formula; system; method; mean Born effective charge of Ho [e]; mean Born effective charge of Zr [e]; mean Born effective charge of O [e]
charge-compensated Ho-doped tetragonal ZrO2 (P42/nmc) with Ho on 6.25% of cation sites and vacancies on 1.56% of O sites; stress-free, Zr30Ho2O63 SQS supercell, one configuration; r2SCAN+rVV10; 4.01; 5.43; -2.71